rVV10 gives NbS2H in R3m an effective mass of electrons of 0.75 m₀.

rVV10 gives litharge (lead(II) oxide) (uniaxially strained by +2% along [100], zero transverse strain) an effective mass of electrons of 0.31 m₀.

PBEsol predicts that LiNbIrIn in F-43m has an effective mass of electrons of 0.32 m₀.

r2SCAN+D3(BJ) gives ordered Al0.5Ga0.5Te in Cm (remark: doubtful) an effective mass of electrons of 0.28 m₀.

vdW-DF3-opt1 predicts that Os2Al3Ga in C2 has an effective mass of electrons of 0.54 m₀.

optPBE-vdW predicts that LaVSe4 in I41/a has an effective mass of electrons of 1.67 m₀.

GLLB-SC gives lithium aluminate (LiAlO2) in P63/mmc (pressurized to 8 GPa) an effective mass of electrons of 0.58 m₀.

PBEsol predicts that Ga7N2P5 in I-4m2 (+1.5% uniaxial strain along [001]) (remark: doubtful: the gap is so narrow that the bands may be inverted) has an effective mass of electrons of 0.07 m₀.